First-principles data

LaFe2C2 (I4/mmm)
functional: DFT-LDA
remark: doubtful: it includes the strain energy of another functional's geometry
heat of formation: -0.35 eV per atom

TaNbCuAl3 (R3m), under uniaxial strain of +2% in the [1-100] direction
functional: GGA-PBEsol
E(ε) − E(0): 5.179 meV atom⁻¹
uniaxial normal stress (compression negative): 5.534 GPa

Mo3Cu (Pm-3n)
functional: r²SCAN
bulk elastic modulus: 251 GPa

In2TaAlB8 (P6/mmm)
functional: r²SCAN
D(E) averaged from about 0.4 eV below to about 0.4 eV above EF: 0.251 states/eV per atom

CsRbTl2Hg2S4 (P2)
functional: PET-OMAD-S (machine-learned potential)
Debye temperature from elastic wave velocities: 94.51 K

hafnium zirconate (P-4m2), 5 GPa
functional: GGA-PBEsol
lowest optical phonon frequency at Γ (imaginary shown as negative): 121.2 cm⁻¹
mean electronic dielectric constant ε∞: 5.393
average lattice thermal conductivity at 300 K: 5.962 W m⁻¹ K⁻¹
κL (⊥ c, 300 K): 6.577 W m⁻¹ K⁻¹
c-axis lattice thermal conductivity at 300 K: 4.732 W m⁻¹ K⁻¹
isotropic average of the lattice thermal conductivity tensor at 300 K in the absence of isotopic disorder: 5.975 W m⁻¹ K⁻¹

Zn2GeSiN4 (I-42m), -3% uniaxial strain along [001], other dimensions held
functional: HSE
calculated Eg^dir: 3.499 eV

K4Na2PSb (P-6m2)
functional: GGA-PBEsol
Debye temperature from elastic wave velocities: 220.8 K

Y2ScIn2 (Immm)
functional: AM05
D(E) averaged from about 0.2 eV below to about 0.2 eV above EF: 1.127 states/eV per atom

AlB2P2As (I-4m2), biaxially strained by +2% in the (001) plane
functional: HSEsol
calculated energy gap: 1.29 eV

TaCu3 (P4/mmm)
functional: vdW-DF-cx
remark: doubtful: it includes the strain energy of another functional's geometry
heat of formation: 0.38 eV per atom

Sn3Ge5 (P-4m2)
functional: HSE
volume per atom: 27.3 Å^3/atom

In4AlAs2Sb3 (Imm2)
functional: PET-OMAD-S (machine-learned potential)
heat of formation: -0.13 eV per atom

InAl3N3As (P3m1)
functional: r²SCAN
density ρ: 4.548 g/cm^3
⟨dNN⟩: 1.996 Å
a: 3.395 Å
lattice parameter c: 11.44 Å
mean bond length between the As site and its 4 nearest neighbours: 2.355 Å

molybdenum triselenide (P6322)
functional: r²SCAN
remark: doubtful: the cell's symmetry or starting geometry may have kept it from a lower structure
calculated energy gap: 0.00 eV

AlInS2Se (Cc)
functional: optB88-vdW
volume per atom: 27.5 Å^3/atom

Sr2CdSe2F2 (P-4m2)
functional: PET-MAD-S 1.6 (machine-learned potential)
bulk elastic modulus: 54 GPa

Rb2HfCl4Br2 (I4/m)
functional: DD-RSH-CAM
calculated energy gap: 7.09 eV

CsBrF2 (R-3m)
functional: HSE
calculated Eg^dir: 4.996 eV

Cd3Te2Cl2 (I213)
functional: r2SCAN+D3(BJ)
remark: without LO-TO splitting
highest Γ-point phonon frequency: 198 cm⁻¹

Ru4PdSi5 (P4/mmm)
functional: HSE
volume per atom: 12.6 Å^3/atom

Ba2CaS3 (P-3m1)
functional: N12
calculated energy gap: 2.18 eV

TaVTi4Ga2 (I4/mmm), biaxially strained by -2% in the (001) plane
functional: PBEsol+DMFT
calculated energy gap: 0.00 eV

VFeCoSi (F-43m)
functional: AM05
volume per atom: 10.9 Å^3/atom